Computed values

| compound | case | theory | remark | result |
|---|---|---|---|---|
| a free-standing (112) film of 8 cation layers cut from tetragonal (P42/nmc) ZrO2 | indexed on a 3.6 × 3.6 × 5.2 Å cell, with 3 H2O taken up on each face per 37 Å² cell | PBEsol on r²SCAN+rVV10 geometries | the same calculation in r2SCAN+rVV10 missed its lab check; the bare film is only metastable; it may have no barrier to the lower form; only metastable | reaction energy per H2O taken up by the bare film (negative if exothermic) -1.417 eV |
| unsupported (101) nanosheet comprising 8 cationic layers of orthorhombic Pca21-Hf0.5Zr0.5O2 | c polar axis, Hf and Zr ordered in alternate planes, +1.5% biaxial in-plane strain, 1 pairs of OH⁻ (positive face) and H⁺ (negative face) per 38 Å² cell | LDA on r²SCAN+rVV10 geometries | not checked against measurements; the bare film is only metastable | energy of reaction of the pristine film with H2O, per charge pair formed on its faces (negative if exothermic) -2.845 eV |